{"formula": "Fe5Th", "sg": "No. 191", "xc": "r²SCAN", "net magnetic moment μ [μ_B/atom]": 1.93}
{"formula": "MnSiF6", "sg": "P21/c", "xc": "r²SCAN+U", "net magnetic moment μ [μ_B/atom]": 0.00}
{"formula": "Au7Mn", "sg": "No. 225", "xc": "r²SCAN", "net magnetic moment μ [μ_B/atom]": 0.00}
{"formula": "In2CrV3C2", "sg": "No. 156", "xc": "r²SCAN", "net magnetic moment μ [μ_B/atom]": 0.00}
{"formula": "TiW", "sg": "Cmmm", "xc": "r²SCAN", "net magnetic moment μ [μ_B/atom]": 0.14}
{"formula": "C18H14Cl2CoN2", "sg": "No. 13", "xc": "r²SCAN+rVV10", "net magnetic moment μ [μ_B/atom]": 0.00}
{"formula": "HfPuK2Te4", "sg": "No. 10", "xc": "r²SCAN+rVV10", "net magnetic moment μ [μ_B/atom]": 0.75}
{"formula": "AlFe5Ta2B2", "sg": "No. 127", "xc": "r²SCAN", "net magnetic moment μ [μ_B/atom]": 0.02}
{"formula": "Ga3FeHf3", "sg": "No. 12", "xc": "r²SCAN", "net magnetic moment μ [μ_B/atom]": 0.00}
{"formula": "Ti6Ga5Al", "sg": "C2/m", "xc": "r²SCAN", "net magnetic moment μ [μ_B/atom]": 0.00}
{"formula": "Ta2TiS4", "sg": "No. 12", "xc": "r²SCAN", "net magnetic moment μ [μ_B/atom]": 0.00}
{"formula": "BiRhBa4", "sg": "No. 15", "xc": "r²SCAN", "net magnetic moment μ [μ_B/atom]": 0.05}